Calculated properties

- CrSb2 (Pnn2, no. 34): DFT (PBEsol) N(E) within ~0.4 eV of EF 0.362 states/eV per atom, largest atomic spin magnetic moment 2.311 μB [experimental value: CrSb2 (marcasite/loellingite type, Pnnm): ordered moment = 1.94 μB (for Cr, 4 K, neutron diffraction)]
- NbW3S8 (Pmm2, no. 25), [001] axis strained uniaxially by +1.2%: r2SCAN+rVV10 N(E) within ~0.4 eV of EF 0.215 states/eV per atom
- SrSiP (R3, no. 146), using the SrSiAs cell parameters: AM05 (remark: doubtful: the average over energy may be far from the value at the Fermi level itself, and can even change the other way) N(E) within ~0.4 eV of EF 0.382 states/eV per atom
- simple cubic Sn: optB88-vdW N(E) within ~0.4 eV of EF 0.617 states/eV per atom, maximum phonon frequency at Γ (simulation cell) 114.7 1/cm
- ZrTi7N4 (Cm, no. 8), (001) plane strained biaxially by +1%: PW91 N(E) within ~0.4 eV of EF 0.550 states/eV per atom, strain energy per atom 2.547 meV atom⁻¹, mean in-plane normal stress in the tension-positive convention 3.154 GPa
- WS3 (P6/mmm, no. 191), under 4 GPa pressure: SCAN N(E) within ~0.4 eV of EF 0.471 states/eV per atom
- Hf2WMo3N6 (P3m1), +1.6% uniaxial strain along [0001], other dimensions held: DFT (r2SCAN) N(E) within ~0.4 eV of EF 0.392 states/eV per atom, strain energy per atom 5.821 meV atom⁻¹, tension-positive uniaxial stress 11.20 GPa
- Mn3Co3S8 (R-3m, no. 166): DFT (PBE) N(E) within ~0.4 eV of EF 0.597 states/eV per atom, spin polarization near the Fermi level 16.57 %, largest atomic spin magnetic moment 2.860 μB